Computed values

When Cu self-diffusion along the coincidence interface of Cu(111) with Al-terminated α-Al2O3(0001) (matched at 13:4 surface cells, rotated by 13.9°, Al2O3 strained by -4.2% and -4.2%) is calculated with PBEsol (remark: the same calculation in r2SCAN missed its lab check; an idealized interface; metastable, as the host can rebuild around the defect; the cell's two interfaces act on each other across the thin layer), the formation energy of the Cu self-interstitial is 0.57 eV.